Computed values

- Pt₆TeSe₅ (space group No. 155): hybrid DFT (HSE06) (remark: doubtful: it includes the strain energy of another functional's geometry) energy of mixing from PtTe and PtSe in the P63/mmc structure -6.063 meV/atom